tetragonal ordered Ga0.5Al0.5N (P4/nmm), +4.5% shear, axes [110] and [001] by r²SCAN => mean distance to the nearest neighbour 2.024 Å, shortest distance from Al to its first shell of neighbours 1.993 Å, longest distance from Al to its first shell of neighbours 2.070 Å
tetragonal HfZrSi (P4/nmm), fixed HfTiSi cell by r²SCAN => mean distance to the nearest neighbour 2.627 Å, mean distance from the Zr site to its 8 nearest neighbours 2.706 Å
cubic HfCuNiAl (F-43m), fixed HfPdNiAl cell by r²SCAN => mean distance to the nearest neighbour 2.698 Å, mean distance from the Cu site to its 8 nearest neighbours 2.698 Å
monoclinic ordered YHf0.75Zr0.25Pb (C2/m), fixed Y4Hf3ZrSb4 cell by r²SCAN => mean distance to the nearest neighbour 3.059 Å, mean distance from the Pb site to its 9 nearest neighbours 3.096 Å
hexagonal MgRhSi (P-62m), fixed MgRhGa cell by GGA-PBEsol => mean distance to the nearest neighbour 2.564 Å, mean distance from the Si site to its 12 nearest neighbours 2.826 Å
orthorhombic VWRhNi (Pmmm), fixed VWRhPt cell by GGA-PBEsol => mean distance to the nearest neighbour 2.689 Å, mean distance from the Ni site to its 12 nearest neighbours 2.711 Å
orthorhombic ordered CsCl0.2I0.8 (Immm), fixed Rb5ClI4 cell by r²SCAN => mean distance to the nearest neighbour 3.574 Å, mean distance from the Cs site to its 6 nearest neighbours 3.636 Å
tetragonal lanthanum fluoroselenide (LaSeF) (P4/nmm), fixed YSeF cell by r²SCAN => mean distance to the nearest neighbour 2.625 Å, mean distance from the La site to its 4 nearest neighbours 2.482 Å
tetragonal PdCu (P4/mmm), fixed AuCu cell by r²SCAN => mean distance to the nearest neighbour 2.709 Å, mean distance from the Pd site to its 12 nearest neighbours 2.742 Å
rhombohedral AgCuAl4 (R-3m), fixed RuCuAl4 cell by r²SCAN => mean distance to the nearest neighbour 2.454 Å, mean distance from the Ag site to its 8 nearest neighbours 2.570 Å
rhombohedral CdIn2SnO6 (R3), +3% [1-100] uniaxial strain, lateral dimensions fixed by r²SCAN => mean distance to the nearest neighbour 2.118 Å, shortest distance from Cd to its first shell of neighbours 2.222 Å, longest distance from Cd to its first shell of neighbours 2.557 Å
Nb2GaC MAX phase (P63/mmc), +2.4% biaxial strain in the (10-10) plane, other dimensions held by r²SCAN => mean distance to the nearest neighbour 2.367 Å, shortest distance from Nb to its first shell of neighbours 2.191 Å, longest distance from Nb to its first shell of neighbours 2.214 Å
tetragonal Fr3ScF6 (I4/m), fixed Fr3LuF6 cell by r²SCAN => mean distance to the nearest neighbour 2.363 Å, mean distance from the Sc site to its 6 nearest neighbours 2.038 Å
rhombohedral ordered Cd0.5Zn0.5Ga2O4 (R3m), fixed CdZnIn4O8 cell by r²SCAN => mean distance to the nearest neighbour 2.048 Å, mean distance from the Ga site to its first shell of neighbours 2.121 Å
monoclinic Ag2SnPbBr6 (Cm), (001) in-plane biaxial strain of +2%, no out-of-plane cell relaxation by r²SCAN => mean distance to the nearest neighbour 2.743 Å, shortest distance from Br to its first shell of neighbours 2.650 Å, longest distance from Br to its first shell of neighbours 3.515 Å
rhombohedral ordered In0.6Al0.4P0.8As0.2 (R3m), fixed Ga3Al2P4As cell by r²SCAN => mean distance to the nearest neighbour 2.350 Å, mean distance from the In site to its 4 nearest neighbours 2.424 Å
half-Heusler TiPdGe, (110) in-plane biaxial strain of +1.5%, no out-of-plane cell relaxation by r²SCAN => mean distance to the nearest neighbour 2.583 Å, shortest distance from Pd to its first shell of neighbours 2.582 Å, longest distance from Pd to its first shell of neighbours 2.597 Å
trigonal Ti2MoVN4 (P3m1), fixed Cr2MoVN4 cell by r²SCAN => mean distance to the nearest neighbour 2.052 Å, mean distance from the Ti site to its 6 nearest neighbours 2.071 Å
RbHgScF6 (P312), +2.4% uniaxial strain along [11-20], other dimensions held by r²SCAN => mean distance to the nearest neighbour 2.156 Å, shortest distance from Rb to its first shell of neighbours 2.861 Å, longest distance from Rb to its first shell of neighbours 2.894 Å
InAl3P3Sb (P3m1), on the lattice of GaAl3P3Sb by r²SCAN => mean distance to the nearest neighbour 2.392 Å, mean distance from the In site to its 4 nearest neighbours 2.486 Å
cubic Co7Al (Fm-3m), +1.5% [001] uniaxial strain, lateral dimensions fixed by r²SCAN => mean distance to the nearest neighbour 2.505 Å, shortest distance from Al to its first shell of neighbours 2.505 Å, longest distance from Al to its first shell of neighbours 2.524 Å
monoclinic InAuI2 (C2/m), +1% [100] uniaxial strain, lateral dimensions fixed by r²SCAN => mean distance to the nearest neighbour 2.687 Å, shortest distance from Au to its first shell of neighbours 2.602 Å, longest distance from Au to its first shell of neighbours 2.944 Å
orthorhombic Hf2ZrN (Immm), fixed Hf2TiN cell by r²SCAN => mean distance to the nearest neighbour 2.145 Å, mean distance from the Zr site to its 2 nearest neighbours 2.044 Å
cubic Mg3NiO4 (Pm-3m), +3% [110] uniaxial strain, lateral dimensions fixed by HSE => mean distance to the nearest neighbour 2.095 Å, shortest distance from Mg to its first shell of neighbours 2.095 Å, longest distance from Mg to its first shell of neighbours 2.127 Å
tetragonal ordered Hg0.25Cd0.75S (P-4m2), fixed HgZn3S4 cell by GGA-PBEsol => mean distance to the nearest neighbour 2.373 Å, mean distance from the Cd site to its 4 nearest neighbours 2.370 Å
tetragonal Rb2PtF4Cl2 (I4/mmm), fixed Cs2PtF4Cl2 cell by r²SCAN => mean distance to the nearest neighbour 2.334 Å, mean distance from the Rb site to its 12 nearest neighbours 3.372 Å
orthorhombic CaMg2CdO4 (Cmmm), (001) in-plane biaxial strain of +3%, no out-of-plane cell relaxation by r²SCAN => mean distance to the nearest neighbour 2.300 Å, shortest distance from Mg to its first shell of neighbours 2.302 Å, longest distance from Mg to its first shell of neighbours 2.337 Å
NbRh (P4/mmm), +1.2% shear strain between [100] and [001] by r²SCAN => mean distance to the nearest neighbour 2.775 Å, shortest distance from Rh to its first shell of neighbours 2.775 Å, longest distance from Rh to its first shell of neighbours 2.850 Å
GaSbSeTe2 (C2/m), on the lattice of ScSbSeTe2 by r2SCAN+D3(BJ) => mean distance to the nearest neighbour 2.752 Å, mean distance from the Ga site to its 6 nearest neighbours 2.768 Å
trigonal FrAu3S2 (P-3m1), fixed FrAg3S2 cell by r²SCAN => mean distance to the nearest neighbour 2.585 Å, mean distance from the Au site to its 2 nearest neighbours 2.347 Å
trigonal ordered Hf0.8Zr0.2S1.8Te0.2 (P3m1), +3% [11-20] uniaxial strain, lateral dimensions fixed by r2SCAN+D3(BJ) => mean distance to the nearest neighbour 2.564 Å, shortest distance from Te to its first shell of neighbours 2.856 Å, longest distance from Te to its first shell of neighbours 2.883 Å
tetragonal ZrMg2Ga (I4/mmm), fixed ZrIn2Ga cell by r²SCAN => mean distance to the nearest neighbour 2.904 Å, mean distance from the Mg site to its 12 nearest neighbours 3.097 Å